We ran DFT-r2SCAN on LaAl4 [I4/mmm] and found that its reflectance at 450 nm is 64 %, its reflectance at 550 nm is 57 %, its reflectance at 633 nm is 60 % and its reflectance at 650 nm is 60 %. When trigonal Fe7Co2 [P-3m1, No. 164] is calculated with DFT-r2SCAN, the reflectance at 450 nm is 51 %, the reflectance at 550 nm is 56 %, the reflectance at 633 nm is 56 % and the reflectance at 650 nm is 56 %. When orthorhombic Y4AlS3 [Cmmm, No. 65] is calculated with DFT-r2SCAN, the reflectance at 450 nm is 37 %, the reflectance at 550 nm is 41 %, the reflectance at 633 nm is 46 % and the reflectance at 650 nm is 47 %. When tetragonal HoZrSb [I4/mmm, No. 139] is calculated with r2SCAN+rVV10, the reflectance at 450 nm is 43 %, the reflectance at 550 nm is 42 %, the reflectance at 633 nm is 44 % and the reflectance at 650 nm is 45 %. When tetragonal Pt9Ga2Sb [P4/mmm, No. 123] is calculated with DFT-r2SCAN, the reflectance at 450 nm is 60 %, the reflectance at 550 nm is 64 %, the reflectance at 633 nm is 61 % and the reflectance at 650 nm is 61 %. When orthorhombic LaMnRu [Imma, No. 74] is calculated with DFT-r2SCAN, the reflectance at 450 nm is 54 %, the reflectance at 550 nm is 54 %, the reflectance at 633 nm is 55 % and the reflectance at 650 nm is 56 %. When orthorhombic Ca2InSi [Amm2, No. 38] is calculated with DFT-r2SCAN, the reflectance at 450 nm is 44 %, the reflectance at 550 nm is 44 %, the reflectance at 633 nm is 51 % and the reflectance at 650 nm is 50 %. We ran DFT-r2SCAN on tetragonal TiZn2Ga [P4/mmm, No. 123] and found that its reflectance at 450 nm is 44 %, its reflectance at 550 nm is 50 %, its reflectance at 633 nm is 48 % and its reflectance at 650 nm is 48 %. We ran DFT-r2SCAN on tetragonal ordered Mg0.75Zn0.25Ag [I4/mmm, No. 139] and found that its reflectance at 450 nm is 76 %, its reflectance at 550 nm is 60 %, its reflectance at 633 nm is 59 % and its reflectance at 650 nm is 62 %. We ran DFT-r2SCAN on tetragonal CaAgZn3 [I4mm, No. 107] and found that its reflectance at 450 nm is 78 %, its reflectance at 550 nm is 84 %, its reflectance at 633 nm is 81 % and its reflectance at 650 nm is 81 %. We ran DFT-r2SCAN on tetragonal Co4Al3Si [P4/mmm, No. 123] and found that its reflectance at 450 nm is 39 %, its reflectance at 550 nm is 44 %, its reflectance at 633 nm is 43 % and its reflectance at 650 nm is 43 %. We ran r2SCAN+rVV10 on orthorhombic Y3InO [Ama2, No. 40] and found that its reflectance at 450 nm is 42 %, its reflectance at 550 nm is 49 %, its reflectance at 633 nm is 51 % and its reflectance at 650 nm is 51 %. When tetragonal MnFeNi6 [P4/mmm, No. 123] is calculated with DFT-r2SCAN, the reflectance at 450 nm is 65 %, the reflectance at 550 nm is 63 %, the reflectance at 633 nm is 66 % and the reflectance at 650 nm is 66 %. We ran DFT-r2SCAN on tetragonal Ti2Ru5AlB2 [P4/mbm, No. 127] and found that its reflectance at 450 nm is 53 %, its reflectance at 550 nm is 54 %, its reflectance at 633 nm is 53 % and its reflectance at 650 nm is 52 %. When Sr3PtIn3Ge2 [P-62m] is calculated with DFT-r2SCAN, the reflectance at 450 nm is 46 %, the reflectance at 550 nm is 58 %, the reflectance at 633 nm is 61 % and the reflectance at 650 nm is 60 %. We ran DFT-r2SCAN on tetragonal Ta4GeB [P4/mcc, No. 124] and found that its reflectance at 450 nm is 50 %, its reflectance at 550 nm is 53 %, its reflectance at 633 nm is 54 % and its reflectance at 650 nm is 54 %. We ran r2SCAN+rVV10 on rhombohedral Sr3La3YTe8 [R-3m, No. 166] and found that its reflectance at 450 nm is 30 %, its reflectance at 550 nm is 20 %, its reflectance at 633 nm is 15 % and its reflectance at 650 nm is 14 %. We ran DFT-r2SCAN on tetragonal Hf2NiIr3Si4 [P-4m2, No. 115] and found that its reflectance at 450 nm is 46 %, its reflectance at 550 nm is 47 %, its reflectance at 633 nm is 51 % and its reflectance at 650 nm is 51 %. When monoclinic La4BBr5 [C2/m, No. 12] is calculated with r2SCAN+rVV10, the reflectance at 450 nm is 15 %, the reflectance at 550 nm is 18 %, the reflectance at 633 nm is 17 % and the reflectance at 650 nm is 17 %. When tetragonal SrPdSnSi2 [I4mm, No. 107] is calculated with DFT-r2SCAN, the reflectance at 450 nm is 54 %, the reflectance at 550 nm is 49 %, the reflectance at 633 nm is 50 % and the reflectance at 650 nm is 50 %. When monoclinic ZrRhP [P21/m, No. 11] is calculated with DFT-r2SCAN, the reflectance at 450 nm is 50 %, the reflectance at 550 nm is 54 %, the reflectance at 633 nm is 53 % and the reflectance at 650 nm is 53 %. We ran DFT-r2SCAN on orthorhombic Ag4ZnGa3 [Immm, No. 71] and found that its reflectance at 450 nm is 80 %, its reflectance at 550 nm is 80 %, its reflectance at 633 nm is 81 % and its reflectance at 650 nm is 81 %. We ran DFT-r2SCAN on NbPd9Sn2 [P4/mmm] and found that its reflectance at 450 nm is 58 %, its reflectance at 550 nm is 66 %, its reflectance at 633 nm is 63 % and its reflectance at 650 nm is 63 %. When CoGa3 [P42/mnm] is calculated with DFT-r2SCAN, the reflectance at 450 nm is 51 %, the reflectance at 550 nm is 49 %, the reflectance at 633 nm is 46 % and the reflectance at 650 nm is 45 %.